## Sc₂H₂BrCl₃ [P3m1]
r2SCAN + spin-orbit coupling results
energy separation of the spin-split valence bands: 66 meV
conduction-electron spin splitting: 0.00 meV

## BaZnP₁₄ [Pnma]
r2SCAN + spin-orbit coupling results
energy separation of the spin-split valence bands: 0.00 meV
α (VB spin splitting): 0.00 eV Å
conduction-electron spin splitting: 0.00 meV
spin-splitting parameter α of the conduction band: 0.00 eV Å

## C₁₂H₁₁N₃O₃ [P-1]
r2SCAN + spin-orbit coupling results
energy separation of the spin-split valence bands: 0.00 meV
α (VB spin splitting): 0.00 eV Å
conduction-electron spin splitting: 0.00 meV
spin-splitting parameter α of the conduction band: 0.00 eV Å

## SrRh2(P2O7)2 [P-1]
r2SCAN + spin-orbit coupling results
energy separation of the spin-split valence bands: 0.00 meV
α (VB spin splitting): 0.00 eV Å
conduction-electron spin splitting: 0.00 meV
spin-splitting parameter α of the conduction band: 0.00 eV Å